Simulation summary

r2SCAN meta-GGA run on BaB₂S₄ (Cc), neutral vacant S site, 4a site (0.48, 0.14, 0.4), S-rich conditions finished: formation energy before relaxation = 4.37 eV, net magnetic moment change Δμ = 0.0 μ_B
r2SCAN meta-GGA run on Ni₂GaO₄ (Fd3̄m), (100) face, half a plane of Ga termination above Ni₂O₄ finished: displacement of surface gallium atoms away from the middle of the slab = -1.21 Å
HSE06 hybrid DFT run on diamond cubic Si (Fd-3m), Ga on Si's site next to interstitial C (remark: the host may rearrange around Ga_Si–C_i(+1); shallow levels aren't counted) finished: most positive stable charge state = 1 e
r2SCAN meta-GGA run on CuMg2AlSe4 (I-42m), self-trapped electron (remark: no self-trapped carrier was found) finished: trapping energy = 0.00 eV
r2SCAN meta-GGA run on silver indium tungstate (AgInW₂O₈) (P2/c), (100) face, half a plane of Ag termination above O finished: displacement of surface silver atoms away from the middle of the slab = -0.32 Å
r2SCAN with HSE06 band edges run on LiB₁₃C₂ (Imma), P atom occupying a C lattice site, in the growth regime where the defect forms most readily finished: formation energy with the Fermi level at midgap = 3.80 eV
r2SCAN meta-GGA run on KSmF4 (Pnma), (102) surface, ending in F over KF (remark: 4f levels left out) finished: calculated surface gap = 6.65 eV
r2SCAN+rVV10 run on Hg₃GeO₄ (P1) finished: average volume per atom = 17.0 A^3/atom